Computed values

| Crystal | Space group | Case | Method | Surface energy [J/m2] |
|---|---|---|---|---|
| hexagonal InZr3N2 | P63/mmc | (20-23)-oriented surface | GGA-PBEsol | 1.8 |